Computed values

According to r2SCAN-D4//ωB97X-D3(BJ), the gas-phase dissociative ionization e⁻ + Ru(CO)2 → Ru(CO) + CO⁺ + 2 e⁻ (remark: not checked against measurements) has a 0 K thermochemical limit for the reaction of 15.90 eV.
At the B2GP-PLYP-D3(BJ)//ωB97X-D3(BJ) level, the gas-phase dissociative electron attachment e⁻ + HfCl3(OMe) → HfCl2(OMe) + Cl⁻ (remark: not checked against measurements) shows a 0 K thermochemical limit for the reaction of 1.81 eV.
At the PBE0-D3(BJ)//ωB97X-D3(BJ) level, the gas-phase dissociative ionization e⁻ + BCl3(NCMe) → BCl3⁺ + MeCN + 2 e⁻ (NCMe: acetonitrile) (remark: not checked against measurements) shows a 0 K thermochemical limit for the reaction of 11.63 eV.
At the PBE0-D3(BJ)//ωB97X-D3(BJ) level, the CHCC⁺ + CH + 2e⁻ channel in electron ionization of gas-phase C4H2 (parent molecule: butadiyne) shows a 0 K thermochemical limit for the reaction of 18.21 eV.
According to PBE0-D3(BJ)//ωB97X-D3(BJ), the ionizing electron–molecule collision e + Ir(NH2) → NH2 + Ir⁺ + 2e in the gas phase (remark: not checked against measurements; a ground state's spin is unsure) has a 0 K thermochemical limit for the reaction of 11.89 eV.
According to B2GP-PLYP-D3(BJ)//ωB97X-D3(BJ), the gas-phase dissociative electron attachment e⁻ + IrCl(CO)2 → Ir(CO)2⁻ + Cl (remark: not checked against measurements) has a 0 K thermochemical limit for the reaction of 1.61 eV.
According to PBE0-D3(BJ)//ωB97X-D3(BJ), gas-phase negative ion formation via e⁻ + RuO2(OH) → RuO(OH)⁻ + O (remark: not checked against measurements; a ground state's spin is unsure) has a 0 K thermochemical limit for the reaction of 3.17 eV.
According to ωB97M-V//ωB97X-D3(BJ), the gas-phase dissociative ionization e⁻ + IrCl(PF3)2 → Ir(PF3)2⁺ + Cl + 2 e⁻ (remark: not checked against measurements) has a 0 K thermochemical limit for the reaction of 11.94 eV.
According to r2SCAN-D4//ωB97X-D3(BJ), the gas-phase dissociative ionization e⁻ + RhCp(NMe3) → RhCp⁺ + NMe3 + 2 e⁻ (remark: not checked against measurements) has a 0 K thermochemical limit for the reaction of 7.78 eV.
At the PBE0-D3(BJ)//ωB97X-D3(BJ) level, the gas-phase dissociative electron attachment e⁻ + BH2(OtBu) → BH2⁻ + OtBu (remark: not checked against measurements; a ground state's spin is unsure) shows a 0 K thermochemical limit for the reaction of 5.43 eV.
At the CCSD(T)//ωB97X-D3(BJ) level, dissociative ionization of gas-phase AlH2(OH2) by electron impact to give AlH(OH2)⁺ + H + 2e⁻ (remark: not checked against measurements) shows a 0 K thermochemical limit for the reaction of 9.15 eV.
At the ωB97M-V//ωB97X-D3(BJ) level, the electron-impact fragmentation of NClBr2 gas into the cation NBr2⁺ and the atomic anion Cl⁻ (remark: not checked against measurements) shows a 0 K thermochemical limit for the reaction of 7.64 eV.
According to PBE0-D3(BJ)//ωB97X-D3(BJ), the gas-phase dissociative electron attachment e⁻ + ZrCpH → ZrCp + H⁻ (remark: not checked against measurements; a ground state's spin is unsure) has a 0 K thermochemical limit for the reaction of 2.41 eV.
According to ωB97M-V//ωB97X-D3(BJ), the gas-phase DEA channel GaBr3(C2H4) + e⁻ → GaBr3⁻ + C2H4 (remark: not checked against measurements) has a 0 K thermochemical limit for the reaction of -1.63 eV.
According to B2GP-PLYP-D3(BJ)//ωB97X-D3(BJ), the gas-phase dissociative ionization e⁻ + ZrCl3(dmp) → ZrCl2(dmp) + Cl⁺ + 2 e⁻ (dmp: 3-dimethylaminopropyl) (remark: not checked against measurements) has a 0 K thermochemical limit for the reaction of 17.87 eV.
At the B2GP-PLYP-D3(BJ)//ωB97X-D3(BJ) level, gas-phase negative ion formation via e⁻ + GeFCl → GeF⁻ + Cl (remark: not checked against measurements) shows a 0 K thermochemical limit for the reaction of 3.27 eV.
At the B2GP-PLYP-D3(BJ)//ωB97X-D3(BJ) level, the gas-phase dissociative electron attachment e⁻ + guan → (CH3)2NCNCH(CH3)2 + NiPr⁻ (parent molecule: the neutral radical of the N,N'-diisopropyl-2-dimethylamidoguanidinato ligand) (remark: not checked against measurements) shows a 0 K thermochemical limit for the reaction of 2.88 eV.
At the PBE0-D3(BJ)//ωB97X-D3(BJ) level, dissociative ionization of gas-phase TaCl2Br by electron impact to give TaCl2⁺ + Br + 2e⁻ (remark: not checked against measurements; a ground state's spin is unsure) shows a 0 K thermochemical limit for the reaction of 11.82 eV.
At the ωB97M-V//ωB97X-D3(BJ) level, the gas-phase dissociative electron attachment e⁻ + Ta(O)Me3 → TaMe3⁻ + O (remark: not checked against measurements; a ground state's spin is unsure) shows a 0 K thermochemical limit for the reaction of 8.32 eV.
At the B2GP-PLYP-D3(BJ)//ωB97X-D3(BJ) level, the SbOCl + O⁻ channel of DEA to gaseous SbO2Cl (remark: not checked against measurements) shows a 0 K thermochemical limit for the reaction of 0.77 eV.
At the r2SCAN-D4//ωB97X-D3(BJ) level, the gas-phase dissociative ionization e⁻ + CH2FI → CHFI⁺ + H + 2 e⁻ shows a 0 K thermochemical limit for the reaction of 12.15 eV.
At the B2GP-PLYP-D3(BJ)//ωB97X-D3(BJ) level, the GaF3⁺ + CO + 2e⁻ channel in electron ionization of gas-phase GaF3(CO) (remark: not checked against measurements) shows a 0 K thermochemical limit for the reaction of 14.59 eV.
According to CCSD(T)//ωB97X-D3(BJ), the gas-phase DEA channel Al(NCO)3 + e⁻ → Al(NCO)2⁻ + NCO (remark: not checked against measurements) has a 0 K thermochemical limit for the reaction of 2.87 eV.
According to r2SCAN-D4//ωB97X-D3(BJ), the gas-phase dipolar dissociation e⁻ + IrH(CO)2 → IrH(CO)⁻ + CO⁺ + e⁻ (remark: not checked against measurements; includes a large, rough spin-orbit shift) has a 0 K thermochemical limit for the reaction of 14.19 eV.